Calculated properties

compound  symmetry  functional  result  experiment
alpha-MoO3  -  rev-vdW-DF2  ΔHf -2.0 eV per atom  formation enthalpy -745 kJ/mol (orthorhombic, 298 K)
orthorhombic Cu2SiTe3  Pnma, no. 62  r2SCAN+rVV10  V/N 26 Å^3/atom  -
tetragonal TlBa2Hg2V3O12  I4_1/acd, no. 142  HSE  computed lowest direct bandgap 3.23 eV; computed band gap with SOC 3.22 eV  -
YO  Fm-3m  r²SCAN  density ρ 6.32 g cm⁻³; atomization energy per atom 6.47 eV per atom; density of states at the Fermi level 0.391 per eV per atom  -
YNbB4  Pbam  r²SCAN  r2SCAN resistivity of a square wire of width 8 nm at 300 K, including any spin-orbit correction 57.5 uOhm cm; Drude transport lifetime τtr at T = 300 K 28.3 fs; electrical resistivity due to phonon scattering at 77 K in the Ziman approximation, using r2SCAN with any correction for spin-orbit interaction 2.89 uOhm cm; plasma energy ħω_p (r2SCAN) 1.97 eV; temperature coefficient of the phonon-limited resistivity at 300 K (r2SCAN, with any spin-orbit correction) 0.487 % per K; ρ_max/ρ_min over directions (r2SCAN, SOC-corrected where applicable) 2.47  -
monoclinic Mn4Al3Si5  P2, no. 3  r²SCAN  ΔHf -0.2 eV per atom  -
monoclinic Cd4SbP3  Pc, no. 7  HSE  computed lowest direct bandgap 1.10 eV  -
monoclinic Li3LuZr3Ni4In3Bi  Cm, no. 8  HSE  ΔHf -0.5 eV per atom  -
cubic Sc3Ir4In(111)  Im-3m, no. 229  r²SCAN  surface energy σ 2.2 J m-2  -
BiAl2Se4  P4/nnc  HSE  computed energy band gap 3.0 eV  -
hexagonal Ti2Fe3Co3  P-6m2, no. 187  r²SCAN  maximum magnetic moment on an individual atom 2.49 Bohr magnetons; saturation magnetisation μ_0M_s 1.14 T; spin polarization ratio at the Fermi energy (absolute value) 77 %; energy of the lowest non-ferromagnetic order relative to the ferromagnetic state 105 meV per magnetic atom  -
cubic K4Sr12Sn7Bi12  P-43n, no. 218  r2SCAN+rVV10  V/N 39 Å^3/atom  -
monoclinic CuAu3Ga2Al2Te8  P2, no. 3  HSE  density ρ 5.97 g cm⁻³; signed distance to the hull of all other phases (positive above) 32 meV/atom  -
SmAcBe2O5  C2  r2SCAN, of the electrons alone, at long wavelengths  double refraction 0.067; RI 2.038  -
cubic BeAl3(111)  Pm-3m, no. 221  GGA-PBEsol  surface energy σ 1.0 J m-2  -
Ti3Co2Cu2Sb4  R-3m  r²SCAN  V/N 18 Å^3/atom  -